YNbO₄(010) surface [Imm2], slab thickness = 9.9 Å; r²SCAN; surface energy: 0.81 J/m²
Ta₂Mo(001) surface [Fmmm], slab thickness = 6.8 Å; PW91 (remark: doubtful: it includes the strain energy of another functional's geometry); surface energy: 2.55 J/m²
BaCdSbF(100) surface [P4/nmm], slab thickness = 4.6 Å; PET-OMat-S+D3(BJ) (machine-learned potential); surface energy: 0.63 J/m²
PtPdSi(100) surface [C2/m], slab thickness = 13.1 Å; PBEsol; surface energy: 1.35 J/m²